Computed values

Q: What does DFT (r2SCAN) give for Li2HCl in R-3m?
A: The electron band mass is 0.48 mₑ.